[r²SCAN] rock-salt cadmium selenide, Se-site I, on 1 of 16 sublattice sites: a-axis lattice constant = 5.726 Å, average distance from the impurity site to the 6 nearest atoms = 3.029 Å, relative change in volume per atom = 2.130 %
[r2SCAN+rVV10] ZrPt2S2Te4 (space group P3m1): mean density of states in a window of roughly ±0.4 eV centred on EF = 0.385 states/eV per atom
[N12] RaCrS2 (space group P4/nmm), S-site Se (6-fold site), on 1 of 16 sublattice sites: mean density of states in a window of roughly ±0.4 eV centred on EF = 0.325 states/eV per atom, spin polarisation in the vicinity of the Fermi level = 26.59 %, total magnetic moment per cell = 31.19 μB, maximum local spin moment = 3.340 μB
[r2SCAN+rVV10] IGZO (space group R3m), Ga-site Fe, on 1 of 7 sublattice sites: substitution energy E_sub = 1.3 eV
[r2SCAN+SOC] La3Ru2Cu4 (space group C2/m): mean density of states in a window of roughly ±0.2 eV centred on EF = 0.601 states/eV per atom
[r2SCAN+rVV10] TaPtSSe3 (space group P3m1), neutral Se antisite on the S site, calculated in a cell of 24 atoms: mean density of states in a window of roughly ±0.4 eV centred on EF = 0.324 states/eV per atom
[r²SCAN] La3Sb (space group Pm-3m), neutral Sb self-interstitial, 32-atom supercell, Sb-rich conditions (remark: doubtful: the cell, or its vacuum, may be too small for this result): formation enthalpy = 0.7 eV
[SCAN+rVV10] Ti5Ta5Si6 (space group Amm2), neutral vacant Ta site (next to 5 Si, 4 Ta and 6 Ti), calculated in a cell of 32 atoms: mean density of states in a window of roughly ±0.4 eV centred on EF = 0.639 states/eV per atom
[rVV10] Nb4MoSSe9 (space group R3m), Sb substituting for Se (site 8 of 9), 11.1% Sb (remark: doubtful): total magnetic moment per cell = 0.461 μB
[PBEsol] lithium hexafluoroplumbate (space group R3), neutral Li self-interstitial, calculated in a cell of 36 atoms: theoretical largest spacing between adjacent energy levels near the Fermi level = 3.958 eV, theoretical HOMO-LUMO gap = 0.170 eV
[SCAN] C15 HfFe2 (space group Fd-3m), Ta substituting for Hf, 25% Ta: mean density of states in a window of roughly ±0.4 eV centred on EF = 0.594 states/eV per atom, spin polarisation in the vicinity of the Fermi level = -15.24 %, total magnetic moment per cell = 14.37 μB, maximum local spin moment = 2.205 μB
[PBEsol] Ni8SnAs2 (space group P-1), (100) facet, slab thickness = 4.1 Å: WF = 4.7 eV
[PET-MAD-S 1.6 (machine-learned potential)] PbTe3 (space group P4/nmm), Te-site P (next to 6 Te), on 1 of 24 sublattice sites: substitution energy E_sub = 0.8 eV
[BEEF-vdW] MnAu4Ag (space group P4/mmm), (101) facet, slab thickness = 6.3 Å (remark: not the ground state): WF = 5.0 eV
[MACE-MPA-0 (machine-learned potential)] Hf4RhCu (space group P4/mmm), neutral Rh antisite on the Hf site (next to 9 Hf and 4 Rh), 24-atom simulation cell, with respect to the elemental phases: formation enthalpy = -0.1 eV
[PBEsol] Au2Ag (space group Pnma): mean density of states in a window of roughly ±0.4 eV centred on EF = 0.264 states/eV per atom
[optB88-vdW] Mg2Si (space group Fm-3m), Bi substituting for Si, 1 in 16 (remark: doubtful: it includes the strain energy of another functional's geometry): substitution energy E_sub = 0.2 eV
[BEEF-vdW] La6Rh10Pt2Ga3As9 (space group C2), middle impurity pair (remark: doubtful: it includes the strain energy of another functional's geometry): pair interaction energy (negative = attractive) = -0.161 eV
[r²SCAN] Cu3Ga (space group Pmmn): atomic volume = 12 Å³ per atom
[HSE06] Y2Sc3InN6 (space group Pmmm), Ge substituting for In, 1 in 4: theoretical largest spacing between adjacent energy levels near the Fermi level = 1.522 eV, theoretical HOMO-LUMO gap = 0.000 eV
[r2SCAN+SOC] ScZn2Ga2 (space group I4/mmm), Ga-site Al, on 1 of 10 sublattice sites (remark: doubtful: it includes the strain energy of another functional's geometry): substitution energy E_sub = 0.3 eV
[MACE-MPA-0 (machine-learned potential)] ordered SrAs1.5P1.5 (space group Cm): enthalpy of formation = -0.6 eV per atom
[PBEsol+DMFT] Ru2Ir2Co (space group R3m): highest long-lived on-site d-electron moment in the paramagnetic (PM) phase = 0.580 μB, maximum instantaneous local moment of a d shell = 1.585 μB, mass enhancement factor = 1.454
[HISS] CoPdNi2 (space group I-4m2), (100) surface, 3.6 Å film (remark: doubtful: the cells may be in different spin or electronic states, so their differences needn't come from the stated change): total magnetic moment per atom = 1.1 μB per atom